First-principles data

Zr3CN2 (C2/c, #15) was studied in DFT-r2SCAN (remark: metallic, and in good metals electrons carry most of the heat), where its Pugh's ratio B/G equals 1.45, its longitudinal wave speed cL equals 8.30 km s⁻¹, its transverse wave speed cT equals 4.98 km s⁻¹, its average sound speed v_avg equals 5.51 km s⁻¹, its ΘD equals 708 K and its κL,min equals 1.9 W m⁻¹ K⁻¹.

Ag11Ca3 (Immm, #71) was studied in DFT-r2SCAN, where its real part of the relative permittivity at 633 nm equals -15 and its imaginary relative permittivity (2nk) at 633 nm equals 7.4.

SrSbS3 (Pnma, #62) was studied in DFT-r2SCAN, where its shortest Sb–S bond length equals 2.47 angstrom and its shortest Sr–S bond length equals 3.09 angstrom.

Within DFT-r2SCAN, HgInF (P4/nmm) is found to have an ε″ (interband, 3 eV) of 15 and an ε″ (interband, 5 eV) of 3.0.